Calculated properties

MACE-MPA-0 (machine-learned potential) predicts that monoclinic MoRuNi (space group #12) has a bulk elastic modulus of 227 GPa. HSE06@PBE predicts that a substitutional P impurity at the Se site in orthorhombic Na<sub>2</sub>MgSe<sub>2</sub> (space group #72) (substituted fraction x = 1/12) has a calculated largest E<sub>g</sub> near the Fermi energy of 1.315 eV, a calculated HOMO-LUMO energy gap ΔE<sub>HL</sub> of 1.164 eV, a M<sub>tot</sub> per cell of 1 μ_B and a largest local magnetic moment (spin contribution) of 0.251 μ_B. HSE06@PBE gives the (11-20) facet of hexagonal lanthanum sesquioxide (thickness t = 7.8 Å) a calculated direct band gap of 4.166 eV. Experiment gives La2O3 (C-form, Ia-3) an optical gap of 5.6 eV (film, onset of strong absorption, UV absorption edge). DFT-PBE gives the (010) facet of monoclinic Hf<sub>2</sub>ZrMoC<sub>4</sub> (space group #12) (thickness t = 4.9 Å) a mean nearest-neighbour distance of 2.164 Å, a z<sub>max</sub> − z<sub>min</sub> of the slab's atomic positions of 3.365 Å and a minimum interatomic distance of 2.042 Å. r2SCAN+SOC predicts that the (101) facet of tetragonal PdPb<sub>2</sub> (space group #140) (thickness t = 6.8 Å) (remark: doubtful: it includes the strain energy of another functional's geometry) has a surface energy γ of 0.55 J m⁻². DFT (LDA) predicts that a substitutional O impurity at the B site in AlB2-type molybdenum diboride (substituted fraction x = 1/16) (remark: doubtful: it includes the strain energy of another functional's geometry) has a substitutional energy of 1.03 eV. SevenNet-l3i5 (machine-learned potential) gives triclinic HfZrSn<sub>2</sub>O<sub>8</sub> (space group #2) a bulk elastic modulus of 190 GPa. mBJ gives a substitutional As impurity at the Si site (site 1 of 3) in tetragonal GeSi<sub>5</sub> (space group #119) (substituted fraction x = 1/25) (remark: doubtful: the k-points may have missed a band edge, or a crossing of bands) a calculated largest E<sub>g</sub> near the Fermi energy of 1.199 eV. PBE+D3 predicts that a neutral Mg monovacancy (4-fold site) in trigonal Mg<sub>2</sub>PCl (space group #156) (36-atom host supercell) (remark: doubtful) has a M<sub>tot</sub> per cell of 0.219 μ_B and a largest local magnetic moment (spin contribution) of 0.049 μ_B. DFT-PBEsol predicts that a substitutional B impurity at the Ge site in tetragonal GeSi<sub>2</sub>N<sub>4</sub> (space group #122) (substituted fraction x = 1/4) (remark: doubtful: it includes the strain energy of another functional's geometry) has a substitutional energy of 0.30 eV. DFT-PBE gives HfC (space group P63/mmc) a density of states within about 0.4 eV of the Fermi energy of 0.096 states/eV per atom. DFT-PBEsol gives the neutral O self-interstitial in sinoite (disilicon dinitride oxide) (30-atom host supercell) a largest host-atom relaxation distance of 0.661 Å.